Simulation summary

hexagonal NaSb$_{3}$O$_{8}$ (P$\bar{6}$2m) | DFT-r2SCAN | ΔE$_{f}$: -1.42 eV per atom
Nb9Rh (Cmcm) | DFT-PBE | average volume per atom: 18.1 A^3/atom
monoclinic ordered Zr$_{0.5}$Ti$_{0.5}$O$_{2}$ (P2/c) | DFT-r2SCAN | average volume per atom: 10.6 A^3/atom
trigonal NaMg$_{2}$PBr$_{2}$ (P$\bar{3}$m1), gap: G0W0, wavelength: 589, thickness: 500 | r2SCAN+rVV10 with independent particles and G0W0's gap, where absorption reaches 1 per μm (remark: by direct transitions alone, 0.11 eV above the indirect gap) | threshold energy hν for an absorption coefficient of 1 per micron: 4.15 eV